Calculated properties

Crystal	Space group	Case	Theory	Remark	Result
TaN	P-62m, hexagonal	Au diffusing by the vacancy mechanism, substitutional on the Ta site, paired with V_Ta	PBEsol on r2SCAN geometries	not checked against measurements; activation energies built on it missed their lab check	activation energy for migration in the [001] direction 4.20 eV; upper bound on the migration barrier for three-dimensional diffusion 6.44 eV; peak energy of the highest impurity–vacancy exchange step, measured from the most strongly bound impurity–vacancy pair 4.09 eV
m-ZrO<sub>2</sub>	-	C<sub>O</sub>-Sc<sub>Zr</sub>, charge +1, spin 1, on the O site with 3 Zr at a mean 2.09 Å, about C1 symmetry, nucleus: Zr with 6 O at 2.04 to 2.33 Å and 1 C at 2.46 Å, 2.46 Å from the atom with the most spin	r2SCAN on HSE06 geometries	the sign means little, as η is near 1	quadrupolar coupling constant of ⁹¹Zr -38.4 MHz